{"compound": "Ge(100)-(2×1):H with one H bonded to each Ge of every dimer", "system": "band of the antisymmetric C-H stretch of CH3 bonded to N (2 modes per cell) at the reacting site after the step Ge-H* + SiMe3(NMe2) → Ge-NMe2* + SiHMe3, 1.3 nm² cell", "method": "r²SCAN+rVV10", "remark": "not checked against measurements; the product may have lower forms", "infrared intensity (per cell, field normal to the surface) [km/mol]": 12}